First-principles data

Within rev-vdW-DF2, an ordered monolayer of the sulfonic acid C4H10O3S (R-SO3H → RSO3* + H*, R = butyl, H* on a surface anion) on bare RuO2(110) surface (molecular coverage 2.55 nm⁻², 1 per periodic cell) (remark: r2SCAN+rVV10's magnetism here may be an artefact; without spin, though the layer may be magnetic) is found to have a number of gauche bonds in the tails of 0 per cell, a mean number of bonds to the surface of 2 per molecule and a mean bond length from the molecule's O to the surface's Ru of 2.12 Å.